Within HISS, an O vacancy near the interface of amorphous Al2O3 on amorphous InGaZnO4 (0.4 Å into the amorphous Al2O3 from interface 2) (remark: one site in one model; one charge is only metastable; includes a wider rearrangement of the stack; an unsure charge correction; a lower structure may be missing; the same calculation in HSE06 missed its lab check) is found to have a (+2/+1) charge transition level above the VBM of amorphous InGaZnO4 of 4.73 eV and a (+2/0) charge transition level above the VBM of amorphous InGaZnO4 of 3.90 eV.
O-deficient site (V_O) with added H close to the a-SiO2/a-InGaZnO4 interface (0.8 Å into the amorphous InGaZnO4 from interface 1) was studied in TASK (remark: one site in one model; the passivant doesn't stay bonded at the defect; includes a wider rearrangement of the stack; the same calculation in HSE06 missed its lab check), where its (+3/+1) charge transition level above the VBM of amorphous InGaZnO4 equals 1.59 eV.